Calculated properties

formula  system  method  remark  result
clean (10-10)-oriented AlN surface  surface Al atom (bonded to 3 N, and to N of the adsorbate; 0.1 Å above the adsorbate-free surface's top heavy atom) beside intact adsorbed SiH3(NMe2), surface coverage 1.08 nm⁻²  PBEsol ΔSCF on r2SCAN+rVV10 geometries  its lab check passed, but had no case like this; its calibration, in a metal, may not carry over; at best metastable, as a reacted form is lower  BE(Al 2p3/2) relative to E_vac of the surface prior to adsorption (single-line experimental calibration) 77.85 eV
bare amorphous Al2O3  surface Al atom (bonded to 4 O, and to Cl of the adsorbate; 1.0 Å below the adsorbate-free surface's top heavy atom) beside intact adsorbed BCl3, coverage 0.90 per nm²  r2SCAN ΔSCF on r2SCAN+rVV10 geometries  its lab check passed, but had no case like this; one small patch, and a learned potential made the glass; its calibration, in a metal, may not carry over; at best metastable, as a reacted form is lower; a bond of the surface opens  BE(Al 2p3/2) relative to E_vac of the surface prior to adsorption (single-line experimental calibration) 80.94 eV
clean (110)-oriented NiAl surface  surface Al atom (bonded to 6 Ni and 4 Al, and to Mg of the adsorbate; 0.1 Å below the adsorbate-free surface's top heavy atom) beside adsorbed MgCp2 (with a ligand detached from its metal), surface coverage 1.08 nm⁻²  r2SCAN ΔSCF on r2SCAN+rVV10 geometries  its lab check passed, but had no case like this; partly dissociated, with a bond stretched by over 18%; its calibration, in a metal, may not carry over  binding energy of the Al 2p3/2 photoemission line (zero at the Fermi level, calibrated using one measured line) 72.28 eV
clean (111) surface of aluminum  surface Al atom (bonded to 6 Al, and to N of the adsorbate; 0.6 Å above the adsorbate-free surface's top heavy atom; one of 2 alike) beside intact adsorbed Ti(NMe2)4, surface coverage 0.91 nm⁻²  RPBE ΔSCF on r2SCAN+rVV10 geometries  its lab check passed, but had no case like this; partly dissociated, with a bond stretched by over 18%  binding energy of the Al 2p3/2 photoemission line (zero at the Fermi level, calibrated using one measured line) 72.95 eV; Al 2p3/2 binding energy shift relative to the substrate peak 0.30 eV